Calculated properties

Crystal	Symmetry	System	Method	Calculated smallest direct gap [eV]
C$_{6}$H$_{4}$Br$_{2}$O$_{2}$Se	Pc	at 1 GPa	DD-r2SCANH	5.246